First-principles data

ordered Sr₀.₈Ba₀.₂S in I4/mmm, at the lattice parameters of Sr₄PbS₅
functional: GGA-PBEsol
static dielectric constant: 12

KHF in C2/m
functional: PBEsol+D4
static dielectric constant: 5

FrGaO2 in I-42d, -3.6% biaxial strain in the (001) plane, other dimensions held
functional: r²SCAN+D3(BJ)-ATM
static dielectric constant: 13

LiCa2AgBr6 in R3
functional: GGA-PBEsol
static dielectric constant: 9